Simulation summary

Al2GeS(110) slab in I-42d, 9.9 Å film by PBEsol → electron affinity χ 4.63 eV
Ba2Ge2OY2 in I4/mmm by PBEsol → incompressibility 48 GPa
CaP2SrZn(010) slab in Cmc21, 8.0 Å film by HSE06 → IP 2.73 eV
CoO in P63mc, (11-20) surface, 8.6 Å film by HSEsol (remark: not the ground state) → highest spin moment of any atom 2.455 μ_B
InMgNiRh in F-43m, H_i⁰, 32-atom cell by HSE06 (remark: doubtful) → electronic density of states near the Fermi level (within about 0.4 eV) 0.332 states/eV per atom
AgAu3Cu2(101) slab in P4/mmm, 10.9 Å film by HSE06 → calculated VBM–CBM gap 0.00 eV
K2Rh2Se3S in Cm by PBEsol → atomic volume 21.8 Å^3/atom
Br6CsSbSr(11-20) slab in P312, 3.8 Å film by r2SCAN (remark: doubtful: the cells may differ in a second way, such as a distortion that only some of them made, so their differences needn't come from the stated change) → electron affinity χ 4.00 eV